Computed values

AuF3Fe2 (space group Imm2); r2SCAN+U; computed minimum direct energy gap: 1.27 eV
C3LaN3 (space group P6_3/m); DFT-HSE06; computed minimum direct energy gap: 6.03 eV